1. CaLu2HfO6 in Pc: r2SCAN+U ΔSCF, scaled to measurement lowest Eu²⁺ 4f–5d absorption energy 2.73 eV, Eu²⁺ 5d–4f emission energy 1.26 eV
2. Lu₂GaAlO₆ in P2₁/c, #14: r2SCAN+U ΔSCF, scaled to measurement lowest Eu²⁺ 4f–5d absorption energy 3.07 eV, Eu²⁺ 5d–4f emission energy 2.36 eV